DFT results

At the rev-vdW-DF2 level, Si2Cl6 adsorbed on Si-terminated CoSi2(111) precovered with 2.7 Co per nm² (1.12 nm² cell) (remark: this method missed its lab check on clean surfaces) shows an E_ads (negative if bound) of -1.09 eV. According to PBEsol (partly with r²SCAN force constants) + T-matrix and Boltzmann transport, In substituting for Al in zinc blende AlP (F4̄3m, no. 216) (with 1 × 10²⁰ cm⁻³ of charge-neutral defects) (remark: the same calculation in r2SCAN missed its lab check) has an average inverse relaxation time for phonon-defect scattering at 1 THz of 0.68 ns⁻¹, an average inverse relaxation time for phonon-defect scattering at 1.5 THz of 7.6 ns⁻¹, an average inverse relaxation time for phonon-defect scattering at 2 THz of 150 ns⁻¹, an average inverse relaxation time for phonon-defect scattering at 3 THz of 68 ns⁻¹, an average inverse relaxation time for phonon-defect scattering at 4 THz of 50 ns⁻¹ and an average inverse relaxation time for phonon-defect scattering at 6 THz of 44 ns⁻¹.